PET-MAD-S 1.6 (machine-learned potential) gives Al₃PAs₂ in Imm2 a bulk modulus K of 71 GPa.
WC predicts that YScAuGa in P-43m (remark: doubtful: it includes the strain energy of another functional's geometry) has an energy relative to the F4̄3m ordering of -10.97 meV/atom.
DFT (PBE) gives B1 RbF a unit cell dimension a of 5.741 Å, a D_calc of 3.666 g/cc, a mean distance to the closest neighbouring atom of 2.871 Å and a min. NN distance for Rb of 2.871 Å. As measured, RbF (Fm-3m) has a = 5.63 Å (NaCl structure, x-ray diffraction) and a density of 3.74 g/cm³ (rock-salt).
DFT (PBEsol) gives Ni3PdSi4 in Pm a d_min(Si–first shell) of 2.235 Å and a distance from Si to its farthest first-shell neighbor of 2.754 Å.
DFT (PBEsol) gives Ni₃Cu₃Sn₂ in Pm a DOS within ~0.2 eV of EF of 0.484 states/eV per atom.
DFT (r2SCAN) predicts that Y₃Al₄N₇ in C2/m has a conduction-band effective mass of 0.39 m₀.
BLYP predicts that Mn₃Co₃S₈ in R3̄m has a DOS within ~0.4 eV of EF of 0.620 states/eV per atom, a DOS spin polarization near EF of 13.40 % and a maximum spin magnetic moment on a single atom of 2.749 μ_B.
LAK predicts that GeSb2S4 in I-4m2 has a cell volume per atom of 24.3 Å³/atom.
revPBE gives ordered YSc₂.₅Ga₀.₅N₄ in P4/mmm ((001) in-plane biaxial strain of +2%, no out-of-plane cell relaxation) a computed bandgap energy of 0.18 eV.
DFT (r2SCAN) gives ZrCrN₂ in P4/mmm (remark: doubtful: it includes the strain energy of another functional's geometry) a ΔEf of -1.34 eV/atom.
LAK predicts that Ba2SrTi3O9 in Cmmm (-1.2% uniaxial strain along [100]) has a computed bandgap energy of 2.36 eV.
rVV10 predicts that PbGeSe₃ in P3m1 has a DOS within ~0.2 eV of EF of 0.436 states/eV per atom, an arithmetic mean of the Voigt and Reuss shear moduli of 8.85 GPa, a Young's modulus E in the Hill approximation of 24.89 GPa, an elastic tensor component C11 of 68.17 GPa, an elastic tensor component C12 of 30.17 GPa and an elastic tensor component C13 of 37.12 GPa.